Computed values

ordered Sc0.6Ga0.4N (space group No. 166), fixed Sc3In2N5 cell by PBEsol → calculated smallest direct gap 1.039 eV
WGe (space group No. 187) by PBE → lowest optical phonon at the zone centre (negative if imaginary) 211.2 cm⁻¹
sulvanite Cu3VS4 by PET-OMat-S (machine-learned potential) → energy of formation -0.62 eV/atom
MnFe2Al (space group No. 139), (100) biaxial strain, ε = +1.5% by LDA → largest spin moment on one atom 2.081 μB